| Compound | Space group | Theory | Formation energy per atom [eV/atom] |
|---|---|---|---|
| HfCuGa | P-62m | HSE06 | -0.4 |